Q: What does PW91 give for Mg$_{2}$SSe in No. 166?
A: The computed largest energy gap near the Fermi level is 1.973 eV and the computed electronic gap between occupied and empty levels is 1.973 eV.

Q: What does GGA-PBE give for the (100) TiFeSb$_{4}$ surface in No. 97 (6.6 Å thick film)?
A: The workfunction is 4.80 eV.

Q: What does PET-OMat-S (machine-learned potential) give for the (010) K$_{2}$PtS$_{2}$ surface in No. 71 (10.3 Å thick film)?
A: The surface energy γ is 0.46 J/m2.

Q: What does GGA-PBEsol give for Si substituting for P in In3PAs2 in P3m1 (1 in 4)?
A: The lattice parameter a is 4.256 Å, the lattice parameter c is 10.46 Å, the average of the 4 shortest interatomic distances from the doping site is 2.567 Å and the per-atom volume change ΔV/V$_{0}$ is 0.267 %.

Task: estimate the HSE result for wolframite-type ScTaO4 in P2/c.
Answer: computed band-gap energy 5.76 eV

Task: estimate the LDA result for SiGeN$_{2}$O in No. 4.
Answer: lattice parameter a 5.330 Å, unit-cell parameter b 4.951 Å, lattice parameter c 5.348 Å, ρ 3.811 g/cm^3, mean nearest-neighbour distance 1.685 Å and angle β between the conventional lattice vectors a and c 116.6 degrees

Task: estimate the LDA result for a neutral interstitial O atom ($\mathrm{O_{i}}$) in Zr$_{3}$MoC$_{4}$ in No. 166 (32-site supercell).
Answer: DOS within ~0.4 eV of E$_{F}$ 0.250 states/eV per atom

Q: What does GGA-PBE give for the (11-20) Li$_{3}$InGa surface in No. 160 (11.5 Å thick film)?
A: The mean nearest-neighbour distance is 2.750 Å, the distance between the top and bottom atomic planes of the slab is 9.966 Å and the shortest nearest-neighbor distance is 2.694 Å.

Task: estimate the HSE result for a neutral H self-interstitial ($\mathrm{H_{i}}$) in sodium sulfhydrate in No. 11 (36-site supercell).
Answer: computed largest energy gap near the Fermi level 1.917 eV, computed electronic gap between occupied and empty levels 1.483 eV, M$_{tot}$ per cell 1 Bohr magnetons and maximum spin magnetic moment on a single atom 0.312 Bohr magnetons

Task: estimate the GGA-PBEsol result for the (100) PtNiAl$_{2}$ surface in No. 4 (4.7 Å thick film).
Answer: surface energy γ 1.77 J/m2

Task: estimate the r2SCAN+rVV10 result for the (010) zirconium diphosphide surface in No. 62 (7.0 Å thick film).
Answer: workfunction 4.55 eV

Q: What does r²SCAN give for the (010) Ti$_{2}$SnGeO$_{8}$ surface in No. 71 (9.8 Å thick film)?
A: The surface energy γ is 1.25 J/m2.

Q: What does LDA (VWN) give for Pt on the Ni site ($\mathrm{Pt_{Ni}}$) in NiCuAl in No. 156 (1 in every 9 substituted)?
A: The DOS within ~0.4 eV of E$_{F}$ is 0.579 states/eV per atom.

Task: estimate the GGA-PBE result for a neutral vacancy on the O sublattice ($\mathrm{V_{O}}$) (next to 2 Al and 2 Co) in Co$_{2}$AlO$_{4}$ in No. 74 (28-site supercell).
Answer: M$_{tot}$ per cell 0.001 Bohr magnetons and maximum spin magnetic moment on a single atom 2.449 Bohr magnetons

Task: estimate the LDA result for the (010) hafnium(IV) oxide surface in No. 18 (5.1 Å thick film) (remark: doubtful: it includes the strain energy of another functional's geometry).
Answer: surface energy γ 2.74 J/m2

Task: estimate the MACE-MPA-0+D3(BJ) (machine-learned potential) result for In$_{3}$Al$_{3}$Sb$_{3}$PAs$_{2}$ in No. 8.
Answer: polycrystalline shear modulus in the Voigt-Reuss-Hill approximation 22.75 GPa, E$_{Hill}$ 60.51 GPa, highest Γ-point phonon frequency of the simulation cell 385.6 cm-1, energy of mixing ΔE$_{mix}$ (reference states: In$_{3}$Al$_{3}$P$_{4}$As$_{2}$ and In$_{3}$Al$_{3}$Sb$_{4}$As$_{2}$, both in space group Cm) 11.46 meV/atom, Poisson's ratio (Hill) 0.330 and Vickers hardness (empirical model) 3.436 GPa

Task: estimate the GGA-PBEsol result for LiGe$_{2}$N$_{3}$ in No. 36.
Answer: ΔH$_{f}$ -0.43 eV per atom

Q: What does r²SCAN give for substitutional Sn ($\mathrm{Sn_{Co}}$) in cobalt metal in No. 225 (1 in every 27 substituted) (remark: doubtful)?
A: The M$_{tot}$ per cell is 47.15 Bohr magnetons.

Q: What does optB88-vdW give for In$_{3}$Ga$_{3}$SbAs$_{5}$ in No. 8 (remark: doubtful: it includes the strain energy of another functional's geometry)?
A: The energy of mixing ΔE$_{mix}$ (reference states: InGaSb$_{2}$ and InGaAs$_{2}$, both in space group R3m) is -4.812 meV/atom.

Q: What does GGA-PBEsol give for the (11-20) surface of NbSi2C3 in P3m1 (6.3 Å film)?
A: The VBM depth below vacuum is 4.27 eV.

Q: What does GGA-PBEsol give for N substituting for C (site 3 of 5) in SnSi4C5 in R3m (20% N)?
A: The lattice parameter a is 3.187 Å, the lattice parameter c is 38.52 Å, the average of the 4 shortest interatomic distances from the doping site is 1.910 Å and the per-atom volume change ΔV/V$_{0}$ is -0.929 %.

Task: estimate the GGA-PBE result for the (010) C54 titanium digermanide surface in No. 70 (10.8 Å thick film).
Answer: mean nearest-neighbour distance 2.626 Å, distance between the top and bottom atomic planes of the slab 9.904 Å and shortest nearest-neighbor distance 2.576 Å

Q: What does PBE+D3(BJ) give for Cs$_{2}$AgBiI$_{4}$Br$_{2}$ in No. 139?
A: The effective mass of electrons is 0.23 mₑ.

Q: What does HSE06@PBE give for gallium monotelluride in No. 160?
A: The computed band-gap energy is 0.48 eV.
Experimentally, GaTe (layered, C2/m) has a band gap of 1.8 eV (0 K).